## Pt4AuCu (space group P4/mmm), (101) surface, 10.7 Å film
PBEsol results
E_surf: 1.9 J m-2

## tetragonal Pd5Mn2Mg (space group I4/mmm), neutral Mg vacancy, 32-atom cell, from the pure elements
PET-OMat-S (machine-learned potential) results
E_f: 2.9 eV

## tetragonal SrTe3 (space group P-421m)
PBEsol results
enthalpy of formation: -0.8 eV atom⁻¹

## monoclinic ordered In0.375Ga0.125Al0.5N (space group Pm), neutral N vacancy (site 1 of 8), 32-atom cell, from the pure elements
HSE06 results
remark: doubtful: it includes the strain energy of another functional's geometry
E_f: 4.8 eV

## cubic ordered Co2FeSi0.25Ge0.75 (space group Pm-3m)
PBEsol results
remark: doubtful
degree of spin polarisation around E_F: -55.10 %

## trigonal Al2W3Zr3C4 (space group P3m1), substitutional Nb on the Zr site (site 2 of 3), 1 in 12
SOGGA results
electronic density of states near the Fermi level (within about 0.4 eV): 0.421 states/eV per atom

## monoclinic UCs2O2Cl4 (space group C2/m)
HSE06 results
computed max. energy gap near E_F: 4.291 eV
computed HOMO-LUMO gap: 4.291 eV

## orthorhombic Y3Si (space group Pnma), (010) surface plane, 13.6 Å film
HSE06 results
remark: doubtful: it includes the strain energy of another functional's geometry
E_surf: 1.1 J m-2